DFT results

| crystal | symmetry | case | method | remark | result |
|---|---|---|---|---|---|
| alpha-quartz SiO2 | P3221, No. 154 | iridium on the silicon site (Ir(Si)), charge 0, spin 3/2, about C1 symmetry, nucleus: O with 1 Si at 1.61 Å and 1 Ir at 1.84 Å, part of the defect, 1.84 Å from the atom with the most spin | r²SCAN on HSE06 geometries | - | ¹⁷O quadrupolar coupling constant C_Q -4.70 MHz; net unpaired spin inside the atomic Voronoi polyhedron 0.273 electrons |
| a-InGaZnO4 obtained at a quenching rate of 270 K ps⁻¹ | - | Ga atom (bonded to 5 O; to 4 O without the defect; 2.56 Å from the defect) at interstitial H (charge -1; as a hydroxyl; nearest metals Ga at 2.5 Å, Ga at 2.6 Å, Zn at 2.6 Å, Ga at 2.8 Å and Zn at 2.9 Å) | LAK on r²SCAN geometries | such values missed their lab check; a learned potential made the glass; it may ionize in a larger cell; metals trap two of the electrons, and in HSE06 such forms are almost never as stable as charge +1 | ⁷¹Ga C_Q 26.8 MHz |